DFT results

| compound | space group | functional | V/N [Å³ per atom] |
|---|---|---|---|
| Cd₂HgSeS₂ | Cmc2₁ | HSE06+D3 | 26 |
| Ta₂MgF₁₂ | R3̄ | r2SCAN | 14 |
| AgPt₃NaB | P6/mmm | r2SCAN | 16 |
| GaNi₂Si₃ | C222₁ | r2SCAN | 13 |